Computed values

Task: estimate the hybrid DFT (HSE06) result for O on As's site next to Si on As's site in zinc-blende GaAs [F-43m] (charge -1, spin 1/2, about C1 symmetry, nucleus: As with 4 Ga at 2.44 to 2.46 Å, 2.46 Å from the atom with the most spin) (remark: this charge is never the stable one; the isotropic part lacks core polarization; in a test radical the isotropic part was over 25% off the all-electron value).
Answer: principal ⁷⁵As hyperfine value (smallest in size) 77.6 MHz, principal ⁷⁵As hyperfine value (middle in size) 82.3 MHz and principal ⁷⁵As hyperfine value (largest in size) 127 MHz